Calculations on B19 TiPd (Pmma, orthorhombic) ([001], [100] shear strain component = +2.25%) with SevenNet-l3i5 (machine-learned potential) yield a minimum optical phonon frequency ω<sub>min</sub> at the Γ point (imaginary modes negative) of 67.84 cm⁻¹.

With hybrid DFT (HSE06), we obtain for rhombohedral PbBi<sub>2</sub>SnO<sub>6</sub> (R3, rhombohedral) (remark: doubtful: the cell is unstable against strain in DFT) a C<sub>11</sub> of 100.5 GPa, a C<sub>12</sub> of 83.86 GPa, a C<sub>13</sub> of 12.96 GPa, a C<sub>33</sub> of 33.84 GPa and a C<sub>44</sub> of 4.30 GPa.

Calculations on trigonal LaCoPoO<sub>6</sub> (P312, trigonal) (+4.5% (0001) biaxial strain) with DFT (r2SCAN) yield a calculated minimum direct band gap of 1.248 eV.

Calculations on KInCl4 (I-4) with DFT (r2SCAN) yield a minimum optical phonon frequency ω<sub>min</sub> at the Γ point (imaginary modes negative) of -47.90 cm⁻¹.

Calculations on tetragonal MoNi (P4/mmm, tetragonal) with DFT (PBEsol) yield a ΔE<sub>f</sub> of 0.0 eV atom⁻¹.

Calculations on trigonal ordered Al<sub>0.25</sub>In<sub>0.375</sub>Ga<sub>0.375</sub>N (P3m1, trigonal) with DFT (r2SCAN) (remark: without LO-TO splitting) yield an ω<sub>max</sub>(Γ) of 815 cm⁻¹.

With TM, we obtain for orthorhombic WRu<sub>3</sub> (Pmmn, orthorhombic) a calculated band gap of 0.0 eV.

With hybrid DFT (HSE06), we obtain for BaSrFe2N6 (Fm-3m) a total magnetic moment per atom of 1.2 Bohr magnetons per atom.

Calculations on tetragonal TiSnS<sub>4</sub> (I-4, tetragonal) with DFT (PBEsol) yield a ΔE<sub>f</sub> of -0.7 eV atom⁻¹.

With hybrid DFT (HSE06), we obtain for B3 aluminum phosphide (uniaxial strain ε = +2% along [110]) a calculated minimum direct band gap of 4.011 eV. Experiment gives unstrained AlP (zincblende, F-43m) a smallest direct gap of 3.62 eV (300 K, excitonic gap, photoluminescence).

Calculations on hexagonal MnGaO<sub>3</sub> (P6<sub>3</sub>/mmc, hexagonal) with hybrid DFT (HSE06) (remark: doubtful: the run may have ended in a false, metastable or unconverged electronic or spin state) yield a minimum optical phonon frequency ω<sub>min</sub> at the Γ point (imaginary modes negative) of -1893 cm⁻¹.

Calculations on orthorhombic Nb<sub>2</sub>Mo<sub>2</sub>CN<sub>2</sub> (Imm2, orthorhombic) with r2SCAN+SOC yield a volume of 12 Å³/atom.